crystal  case  functional  average distance between the defect S atom and 3 neighboring Si atoms [angstrom]
4H-SiC  complex formed by vanadium replacing Si and S replacing C, polytype 4H, total charge Q = +1, local symmetry C_3v  RPBE at r2SCAN's lattice  2.182